DFT results

| Formula | Space group | System | Theory | Remark | Result | expt. |
|---|---|---|---|---|---|---|
| Al3AsSb2 | P3m1 | +1.5% biaxial strain in the (11-20) plane | PBE | - | lowest ω_opt(Γ) (< 0 if imaginary) 48.26 cm^-1 | - |
| orthorhombic Mn2CoNi | Pmmm | +1.2% biaxial strain in the (010) plane | PBE | - | average volume per atom 11.4 Å^3/atom | - |
| face-centered cubic Cu | - | +1.6% uniaxial strain along [111] | PBEsol | - | calculated band-gap energy 0.00 eV | unstrained Cu (Fm-3m): band gap 0 eV (a metal, no gap) |
| orthorhombic ordered Zr0.5Ti0.5Si2 | F222 | +2% uniaxial strain along [001] | PBEsol | - | longest Ti–X distance (X = first-shell neighbor) 2.880 Å; average transverse strain -0.291 % | - |
| trigonal ordered Ga0.5Al0.5N | P3m1 | +1.5% biaxial strain in the (0001) plane | vdW-DF2 | - | electron effective mass m* 0.24 m_e | - |
| Sb2STe2 | - | sheet, +1.5% biaxial strain in its plane | PBEsol | doubtful | ionization potential 5.85 eV | - |
| V3SSe2Te3 | - | 2D form | PBEsol | doubtful | electronic density of states near the Fermi level (within about 0.2 eV) 0.578 states/eV per atom | - |
| cubic perovskite KMgF3 | Pm-3m | +1.2% biaxial strain in the (001) plane | PBE0@PBE | - | calculated band-gap energy 9.86 eV | - |
| RhNiAl2 | P4/mmm | at 1.5 GPa | PBE | - | lattice parameter a 2.953 Å; length of lattice vector c 5.849 Å; D_calc 7.019 g/cc; mean distance to the closest neighbouring atom 2.532 Å; distance from nickel to the closest atom in its first coordination shell 2.514 Å; longest Ni–X distance (X = first-shell neighbor) 2.514 Å | - |
| monoclinic AlB6N4P3 | Cm | - | PET-MAD-S 1.6 (machine-learned potential) | doubtful: it relaxed to a cell whose proportions differ from the given one's by over 8% | lowest ω_opt(Γ) (< 0 if imaginary) 112.6 cm^-1 | - |
| tetragonal Zr2CrB2 | P4/mbm | +3% biaxial strain in the (001) plane | PET-OMat-S (machine-learned potential) | not the ground state | E_strain 22.94 meV atom⁻¹; mean in-plane stress σ∥ (positive = tensile) 8.913 GPa | - |
| tetragonal CaSnCl4 | P4/nmm | at 2 GPa | LDA | - | electron effective mass m* 0.53 m_e | - |